Simulation summary

magnesium scandium neptunium oxide MgScNpO$_6$ [P$\bar{3}$1c] | r2SCAN shifted to the HSE06 gap+SOC | refractive index at 589 nm (across c) 2.36 | refractive index at 589 nm (along c) 2.24
LiEr$_2$(SO$_4$)$_2$F$_3$ [Pbcn] | r2SCAN shifted to the HSE06 gap | refractive index at 589 nm (along a) 1.64 | refractive index at 589 nm (along b) 1.64 | refractive index at 589 nm (along c) 1.63
tin telluride SnTe$_2$ [I$\bar{4}$2d] | r2SCAN shifted to the HSE06 gap+SOC | refractive index at 589 nm (across c) 3.73 | refractive index at 589 nm (along c) 3.10
AgGaSeS [Cc] | r2SCAN shifted to the HSE06 gap | refractive index at 589 nm (at 27° from c) 2.76 | refractive index at 589 nm (along b) 2.88 | refractive index at 589 nm (at 10° from a) 2.90
SrLaO$_2$At [P2$_1$/m] | r2SCAN shifted to the HSE06 gap+SOC | refractive index at 589 nm (nearly perpendicular to the bc plane) 2.05 | refractive index at 589 nm (along b) 2.10 | refractive index at 589 nm (at 5° from c) 2.15
C12H14O2S [P21] | r2SCAN+rVV10 shifted to the HSE06 gap | refractive index at 589 nm (at 30° from c) 1.73 | refractive index at 589 nm (along b) 1.80 | refractive index at 589 nm (at 45° from a) 1.92
Np2BrF6 [C2/m] | r2SCAN shifted to the HSE06 gap | refractive index at 589 nm (nearly perpendicular to the bc plane) 1.47 | refractive index at 589 nm (at 9° from c) 1.87 | refractive index at 589 nm (along b) 1.89
Rb$_2$NaSnOF$_5$ [I4mm] | r2SCAN shifted to the HSE06 gap | refractive index at 589 nm (across c) 1.50 | refractive index at 589 nm (along c) 1.54
lanthanum gallium oxide La$_3$GaO$_6$ [Cmc2$_1$] | r2SCAN shifted to the HSE06 gap | refractive index at 589 nm (along a) 1.97 | refractive index at 589 nm (along b) 1.97 | refractive index at 589 nm (along c) 1.99
AsTeCl [P3m1] | r2SCAN+rVV10 shifted to the HSE06 gap | refractive index at 589 nm (across c) 4.67 | refractive index at 589 nm (along c) 3.76
nickel manganese iodide NiMnI$_4$ [R$\bar{3}$m] | r2SCAN+U+rVV10 shifted to the HSE06 gap | refractive index at 589 nm (across c) 2.46 | refractive index at 589 nm (along c) 2.35
RbAgSe [P-6m2] | r2SCAN+rVV10 shifted to the HSE06 gap | refractive index at 589 nm (across c) 2.62 | refractive index at 589 nm (along c) 2.10